DFT results

crystal  case  theory  remark  result
amorphous In-Ga-Zn-O (In:Ga:Zn = 2:1:1)  In atom (neighbours O at 2.00, 2.03, 2.09 and 2.12 Å; nearest metal In at 3.16 Å; 2.61 Å from the defect) at an O vacancy (charge +2; the missing O was bonded to 3 In and 1 Zn; nearest metals In at 2.4 Å, Zn at 2.5 Å, In at 2.6 Å, In at 2.6 Å and In at 3.4 Å)  r²SCAN  such values missed their lab check, which had only other elements; a learned potential made the glass  quadrupole coupling C_Q of ¹¹⁵In 465 MHz; field-gradient asymmetry η 0.47
gas-phase reaction SbH2(SiMe3) → SbH2 + SiMe3  -  a collision-limit estimate on PBE0-D3(BJ)  not checked against measurements  log10 of an upper bound on the high-pressure rate constant in s⁻¹ (200 °C) -9.8; log10 of an upper bound on the high-pressure rate constant in s⁻¹ (300 °C) -5.0; log10 of an upper bound on the high-pressure rate constant in s⁻¹ (400 °C) -1.6
transition state in the aqueous cleavage of the Ge-H bond of GeH(GeH3)2-H (a cluster model of germanium) by HO2⁻ (keeping its O-O bond)  3 further explicit waters, etchant at 1 mol/L, direct path with no adduct; at this point: Ge-O forms, Ge-H breaks and H transfer  B3LYP-D4/C-PCM  -  Ge-H distance (bond to the leaving group) 2.040 Å; magnitude of the imaginary frequency 1006 cm-1; Ge-O distance (forming bond) 1.936 Å; angle between the forming bond and the bond to the leaving group 76 degrees
SiO₂/Si₀.₇₅Ge₀.₂₅(001) strained to Si  Si dangling bond (backed by two Si and one Ge, a centre of the Pb family) near the interface, 0.9 Å into the Si0.75Ge0.25 from interface 1, total charge 0, reaction: Si-H → bare Si + H in a nearby bond  RPBE + transition-state theory with a kT/h prefactor  one path at one site in one model; more than one step, with one saddle converged; the same calculation in HSE06 missed its lab check  log10 of the zero-point-corrected forward rate per second (at 125 °C) -15.7; log10 of the zero-point-corrected forward rate per second (at 400 °C) -3.8